compound, symmetry, case, functional, net spin within the atom's Voronoi cell [electrons]
diamond cubic Si, Fd-3m, "Au on Si's site next to interstitial H, charge +1, spin 1/2, about C1 symmetry, nucleus: Au with 1 H at 1.73 Å and 4 Si at 2.36 to 2.60 Å, part of the defect, 2.49 Å from the atom with the most spin", PBEsol on HSE06 geometries, 0.119